Calculated properties

C2/m β-Ga$_2$O$_3$ with 2.5% Ge substitution on the Ga sublattice (9.5×10²⁰ dopants/cm³), periodic array of neutral dopants, site beside 4 O, at the undoped r2SCAN lattice, site symmetry m by r2SCAN (remark: not checked against measurements; another form is close in energy, and other methods may prefer it) -> ⟨d$_{NN}$⟩ around Ge 1.777 angstrom, smallest interatomic separation between Ge and its nearest neighbors (NN) 1.768 angstrom, maximum nearest-neighbour distance of Ge 1.789 angstrom, magnitude of the Ge off-centring from the lattice site 0.01 angstrom, mean undoped-host bond length at the substitution site 1.847 angstrom, average relative lattice constant change expected on relaxing the supercell 0.177 %
InP (space group F-43m) doped with Ge to 1.2×10²¹ cm⁻³ (6.25% substitution of P), periodic array of neutral dopants, at the undoped r2SCAN+rVV10 lattice, site symmetry -43m by r2SCAN (remark: not checked against measurements) -> ⟨d$_{NN}$⟩ around Ge 2.574 angstrom, magnitude of the Ge off-centring from the lattice site 0.00 angstrom, mean undoped-host bond length at the substitution site 2.549 angstrom
InGaZnO$_4$:Ge (R3m) at a doping concentration of 7.7×10²⁰ cm⁻³ (6.25% of Ga replaced), crystal with Ga and Zn in separate layers, periodic array of neutral dopants, at the undoped r2SCAN lattice, site symmetry 3m by r2SCAN (remark: not checked against measurements) -> ⟨d$_{NN}$⟩ around Ge 1.858 angstrom, smallest interatomic separation between Ge and its nearest neighbors (NN) 1.833 angstrom, maximum nearest-neighbour distance of Ge 1.906 angstrom, magnitude of the Ge off-centring from the lattice site 0.01 angstrom, mean undoped-host bond length at the substitution site 1.932 angstrom
InP (F-43m) at a substitutional Ge doping level of 7.3×10²⁰ cm⁻³ (In-site dopant fraction x = 3.7%), periodic array of neutral dopants, at the undoped r2SCAN+rVV10 lattice, site symmetry -43m by r2SCAN (remark: not checked against measurements) -> ⟨d$_{NN}$⟩ around Ge 2.442 angstrom, magnitude of the Ge off-centring from the lattice site 0.00 angstrom, mean undoped-host bond length at the substitution site 2.549 angstrom
ZnO (P63mc) with Ge on 2.08% of the Zn sites (8.8×10²⁰ cm⁻³), periodic array of neutral dopants, at the undoped r2SCAN lattice, site symmetry 3m by r2SCAN (remark: not checked against measurements) -> ⟨d$_{NN}$⟩ around Ge 1.808 angstrom, smallest interatomic separation between Ge and its nearest neighbors (NN) 1.807 angstrom, maximum nearest-neighbour distance of Ge 1.811 angstrom, magnitude of the Ge off-centring from the lattice site 0.02 angstrom, mean undoped-host bond length at the substitution site 1.973 angstrom
SnO$_2$:Ge (P42/mnm, 2.08% of Sn sites, [Ge] = 5.7×10²⁰ cm⁻³), periodic array of neutral dopants, at the undoped r2SCAN lattice, site symmetry mmm by r2SCAN (remark: not checked against measurements) -> ⟨d$_{NN}$⟩ around Ge 1.940 angstrom, smallest interatomic separation between Ge and its nearest neighbors (NN) 1.934 angstrom, maximum nearest-neighbour distance of Ge 1.952 angstrom, magnitude of the Ge off-centring from the lattice site 0.00 angstrom, mean undoped-host bond length at the substitution site 2.064 angstrom
Si (Fd-3m) with Ge on 1.56% of the Si sites (7.7×10²⁰ cm⁻³), periodic array of neutral dopants, at the undoped r2SCAN lattice, site symmetry -43m by r2SCAN (remark: not checked against measurements) -> ⟨d$_{NN}$⟩ around Ge 2.392 angstrom, magnitude of the Ge off-centring from the lattice site 0.00 angstrom, mean undoped-host bond length at the substitution site 2.357 angstrom
Si (Fd-3m) with Ge on 0.781% of the Si sites (3.9×10²⁰ cm⁻³), periodic array of neutral dopants, at the undoped r2SCAN lattice, site symmetry -43m by r2SCAN (remark: not checked against measurements) -> ⟨d$_{NN}$⟩ around Ge 2.392 angstrom, magnitude of the Ge off-centring from the lattice site 0.00 angstrom, mean undoped-host bond length at the substitution site 2.357 angstrom